Formula; Symmetry; Case; Method; Remark; Result
HfZrO₄; Pc; strontium on the hafnium site, polar orthorhombic phase, Hf and Zr in alternate (001) planes, charge 0, atom: O with 1 O at 1.49 Å, 1 Hf at 2.13 Å, 1 Zr at 2.19 Å and 1 Sr at 2.61 Å, 2.6 Å from the defect; r²SCAN ΔSCF; "such values missed their lab check; less sure, as charge may have moved towards the hole"; "O 1s binding energy shift with respect to the corresponding site in the pristine bulk 3.09 eV; O 1s core-level binding energy shift relative to the average over O sites in the perfect crystal 2.87 eV; ΔEB(O 1s) due to final-state effects (vs. the same site in the pristine host) -0.02 eV"
hexagonal La₂O₃; -; oxygen–zirconium defect pair (Oᵢ–Zr_La), charge 0, spin 1/2, about Cs symmetry, nucleus: La with 8 O at 2.38 to 2.98 Å, 2.98 Å from the atom with the most spin, mean of 2 alike; DD-PBE0 on HSE06 geometries; this charge is never the stable one; spin-up minus spin-down electron count in the atom's Voronoi cell -0.008 electrons
the gas-phase abstraction IrH(PF3)4 + NH2 → Ir(PF3)4 + NH3; -; -; ωB97M-V//ωB97X-D3(BJ); "this method missed its lab check on activation energies; strong spin-orbit coupling is left out"; enthalpy of the doublet transition state relative to the separated reactants at 298 K -4.1 kJ mol⁻¹
adlayer of NiCp on Al-terminated Ni2Al3(10-11); -; cell cross-section 1.21 nm^2; rev-vdW-DF2; not checked against measurements; "E_f per adsorbate at 0.8 nm⁻² (average, referenced to Ni(s), CH₄(g) and H₂(g)) 3.54 eV; E_f per adsorbate at 1.7 nm⁻² (average, referenced to Ni(s), CH₄(g) and H₂(g)) 3.54 eV; E_f per adsorbate at 2.5 nm⁻² (average, referenced to Ni(s), CH₄(g) and H₂(g)) 3.65 eV; E_f per adsorbate at 3.3 nm⁻² (average, referenced to Ni(s), CH₄(g) and H₂(g)) 3.92 eV; E_f per adsorbate at 4.1 nm⁻² (average, referenced to Ni(s), CH₄(g) and H₂(g)) 4.50 eV"
the reaction Cu(vtms)* → Cu* + vtms* on Cu(111); -; vtms: vinyltrimethylsilane, SiC5H12; harmonic transition-state theory on optB88-vdW//rev-vdW-DF2; "the same calculation in rev-vdW-DF2 missed its lab check on barriers; DFT didn't follow the whole path"; "log10 of the forward rate constant in s⁻¹ at 200 °C 4.7; log10 of the forward rate constant in s⁻¹ at 300 °C 6.2; log10 of the forward rate constant in s⁻¹ at 400 °C 7.2; common logarithm of the rate constant of the back reaction in s⁻¹ per site, at 300 °C and unit coverages 12.7"
the aqueous cleavage of the Al-N bond of Al(OH)F(H2O)-NHAl(OH)2(H2O) (a cluster model of AlN) by HF with H3O⁺; -; 3 further explicit waters, etchant at 1 mol/L, its parts already together, a path on which the metal first binds the new group; ωB97M-V/SMD//B3LYP-D4; "this method missed its lab check; includes the metal's uptake of water; the metal may hold too few waters; forms with a further bridge, which can be much lower, were left out"; "electronic energy of the pre-reaction complex with respect to the separated reactants -151.7 kJ mol⁻¹; electronic energy of TS1 (Al–F bond formation) relative to the isolated reactants -139.1 kJ mol⁻¹; ΔEel of the intermediate vs. separated reactants (scissile bond intact, new non-aqua ligand on the metal) -177.8 kJ mol⁻¹; TS2 electronic energy (Al-N bond breaks, vs. free reactants) -126.2 kJ mol⁻¹; product complex (PC) electronic energy relative to infinitely separated reactants -238.5 kJ mol⁻¹"
CF₃C(O)₂CHC(CF₃)O* → CHC(CF₃)O* + CF₃C(O)O* on Rh(100); -; -; optB88-vdW//rev-vdW-DF2; not checked against measurements; reaction energy with each species adsorbed separately -0.93 eV
Si-rich hydrogenated amorphous silicon nitride (a-SiN:H, 13 at.% H, Si₅₂N₅₆H₁₆ supercell); -; reaction Si-N + HCl → Si-Cl + H-N of one molecule with one Si-N bond, single typical site: bond length 1.71 Å, Si under attack with 4 N neighbors, departing N with 3 Si neighbors and angles to the bond of 105° and 117°; rev-vdW-DF2 on r²SCAN+rVV10 geometries; "the same calculation in r2SCAN+rVV10 missed its lab check on reaction energies; the glass is a bond-switching model; the attacked bond doesn't fully break"; E(product) − E(empty glass) − E(free molecule) 0.95 eV
gas-phase dissociative electron attachment e⁻ + CrO2Et2 → Cr(O)Et2 + O⁻; -; -; PBE0-D3(BJ)//ωB97X-D3(BJ); "not checked against measurements; the double hybrid and the other functionals disagree"; thermodynamic threshold (T = 0 K) 3.55 eV
W(001)/o-Hf₀.₅Zr₀.₅O₂/W(001) capacitor; -; "O atom (bonded to 2 Zr at 2.02 to 2.15 Å and 1 Hf at 2.29 Å; 2.1 Å from the defect's centre; 4.0 Å into the orthorhombic Hf0.5Zr0.5O2 from the electrode's outer plane that the polarization points towards) at an O vacancy (2.0 Å into the orthorhombic Hf0.5Zr0.5O2 from the electrode's outer plane that the polarization points towards) in a stack"; LAK ΔSCF on r²SCAN geometries; "atoms' shifts narrowly missed their lab check; one small model of the interface; the shift's zero is unsure by a few tenths of an eV"; O 1s CLS referenced to the mean line 3 to 5.5 Å from the electrode in the orthorhombic Hf₀.₅Zr₀.₅O₂ without the defect -0.44 eV
C_O with added H near the a-SiO₂/a-InGaZnO₄ interface; -; within non-crystalline InGaZnO₄, 2.5 Å from interface no. 2; TASK; "one site in one model; one charge is only metastable; the glass itself may hold the carrier; includes a wider rearrangement of the stack; its depth differs with its charge; the same calculation in HSE06 missed its lab check"; "Et − Ev (+1/0), a-InGaZnO₄ 3.09 eV; Et − Ev (0/-1), a-InGaZnO₄ -0.58 eV"
amorphous InGaZnO4 (cooled at 270 K/ps); -; O atom (neighbours Zn at 1.97 Å (which has 4 O), In at 2.07 Å (5 O), Zn at 2.07 Å (4 O), In at 2.20 Å (5 O)), defect-free, quenched sample 5, 1 eV broadening, energy scale calibrated to ZnO's measured peak; r²SCAN with a full core hole; "not checked against measurements; a learned potential made the glass"; "O K-edge XAS peak cross-section (1st of 3 peaks) 0.97 Mb; X-ray absorption cross-section σ at the 2nd of 3 O K-edge peaks 1.21 Mb; O K-edge absorption cross section at the 3rd of 3 peaks 0.39 Mb"
NH₂ adsorbed on (111)-oriented iridium after prior adsorption of 1.2 C₅H₅ groups per nm²; -; cell cross-section 1.61 nm^2; rev-vdW-DF2; -; "net adsorbate charge (Bader partitioning of the electron density) -0.23 e; ΔΦ (after minus before adsorption) -0.26 eV; upper end of the adsorbate's harmonic vibrational spectrum 3426 cm⁻¹"
gas-phase formation of AlClF₂ and CH₄ from Al(CH₃)ClF and HF by protonolysis; -; -; CCSD(T)//ωB97X-D3(BJ); the same calculation in ωB97M-V missed its lab check on activation energies; enthalpy barrier at 298 K with respect to the free reactants on the singlet potential energy surface -16.7 kJ mol⁻¹
NO adsorbed on Ge(100)-(2×1) with one OH and one H per dimer, all OH on the same side of the row; -; coverage 0.78 per nm², reacted: its N on 2 Ge, inserted into a surface bond, and in the surface 1 Ge-Ge bond opened; rev-vdW-DF2//r²SCAN+rVV10; "not checked against measurements; other products may be lower"; reactive chemisorption energy, gas-phase reference (negative = exothermic) -0.84 eV
bare InAs(110); -; "etch step *InF + F2(g) → *InF-F + F (on 1 As), where F is shared with In (F2 splitting its F-F bond; once the site has reacted with 1 F2), 1.57 nm² cell"; ωB97M-V//r²SCAN+rVV10; "not checked against measurements; a barrierless path may exist; a higher saddle may lie on the way; a lower path may exist; the saddle covers only a later part of the step"; "Ea from the initial state of the path 0.23 eV; apparent activation barrier relative to the separated reactants -5.52 eV"
the third transition state in the aqueous oxidation of the Ga-As bond of Ga(OH)2(H2O)-AsH2 (a cluster model of GaAs) by Br2; -; "3 further explicit waters, etchant at 1 mol/L, multistep oxidation; at this point: Ga-Br forms, Ga-As breaks and As-Br breaks"; B3LYP-D4/C-PCM; -; magnitude of the imaginary wavenumber 51 cm⁻¹
bare MgO(100) surface; -; one impact of a neutral 25 eV Ar atom, perpendicular impact aimed 1.09 Å off a top O and 1.11 Å off a top Mg, slab held at 0 K, depths counted downward from the highest host atom, negative above it; r²SCAN molecular dynamics; "the total energy wasn't well conserved; one trajectory, not a mean"; "ΔPE at 1.2 fs -0.04 eV; ΔPE at 7.1 fs -0.04 eV; ΔPE at 13 fs 0.17 eV; ΔPE at 19 fs 1.72 eV; ΔPE at 25.5 fs 8.38 eV; ΔPE at 28.7 fs 11.45 eV"
aminated monoclinic HfO₂(001) (bridging NH₂: 3.8 nm⁻², bridging OH: 3.8 nm⁻²); -; C atom (bonded to 3 H and C) of intact adsorbed EtOH, coverage 0.95 × 10¹⁴ cm⁻²; PBEsol ΔSCF on r²SCAN+rVV10 geometries; "its lab check passed, but had no case like this; the surface is metastable, as it has a lower form"; C 1s core ionization energy (relative to the vacuum level of the surface with no adsorbate, calibrated using one experimental peak) 290.41 eV
decomposition of surface-bound SiBrCl₃ to surface-bound SiBrCl₂ and Cl on Si-terminated ZrSi₂(021) (c < a < b); -; -; RPBE//rev-vdW-DF2; not checked against measurements; reaction energy with each species adsorbed separately -1.13 eV
subsurface interstitial N under the Ni/Si-terminated NiSi(010) surface; -; axes b < a < c, the most weakly bound atom of an adsorbed layer of 10.4 N atoms/nm² (6 per cell), with the others left on the surface, most stable site up to 2.15 Å deep; r²SCAN+rVV10 on rescaled rev-vdW-DF2 geometries; "the same calculation in rev-vdW-DF2 missed its lab check on pure metals; a host atom moved far off its site; metastable, as a structure with a displaced host atom lies lower"; energy with respect to surface-adsorbed N 0.81 eV
HCl-mediated Y–O bond scission in the Y₂O₃ model cluster Y(OH)₂(H₂O)-OY(OH)₂(H₂O) in water; -; 3 additional explicit water molecules, 1 M preassociated etchant, incoming ligand binds to the metal first; ωB97M-V/SMD//B3LYP-D4; "this method missed its lab check; the metal has fewer neighbors than in many solids, so may react far more easily than its film; the metal may hold too few waters; ωB97M-V's barriers on metals are below measured ones; forms with a further bridge, which can be much lower, were left out"; "gas-phase electronic contribution to the activation free energy at 25 °C 55.1 kJ mol⁻¹; solvation contribution to the Gibbs free energy of activation (implicit solvent, 25 °C) -10.5 kJ mol⁻¹; contribution of the zero-point energy change to the free energy of activation at 25 °C -0.3 kJ mol⁻¹; thermal enthalpy contribution to the Gibbs free energy of activation at 25 °C -8.4 kJ mol⁻¹; entropic contribution (−TΔS‡) to the Gibbs free energy of activation at 25 °C 19.0 kJ mol⁻¹"
m-ZrO₂; -; hydrogen–niobium defect pair (Hᵢ–Nb_Zr), charge-state-specific ground-state geometry; r2SCAN; not checked against measurements; "transition level ε(0/-) measured from the VBM 3.57 eV; pressure coefficient of ε(0/-1) − EV 24 meV/GPa; rate of change with pressure of EC − ET for the (0/-1) level -23 meV/GPa"
an extra Mo atom in amorphous Y2O3; -; charge 0, mean over cells' lowest sites; PBEsol on r²SCAN geometries; "not checked against measurements; a learned potential made the glass; the glass settled further in some cells; this method may prefer other sites"; "solution energy relative to bulk Mo 3.84 eV; solution energy relative to a free Mo atom -3.27 eV"